Calculated properties

crystal & symmetry & case & method & remark & result \\
\hline
Ba$_2$ScGaO$_4$F$_2$ & I4/mmm & -1% biaxial strain in the (110) plane & DFT (LDA) & doubtful & shortest F–neighbor distance in the first coordination shell 2.034 Å; d$_{max}$ from F to its first coordination shell 2.034 Å \\
PbF4 & I4/mmm & at 4 GPa & PBE+D3(BJ) & doubtful & shortest F–neighbor distance in the first coordination shell 1.980 Å \\
InSbOF5 & C2/m & - & DFT (PBEsol) & - & shortest F–neighbor distance in the first coordination shell 1.908 Å; d$_{max}$ from F to its first coordination shell 2.208 Å \\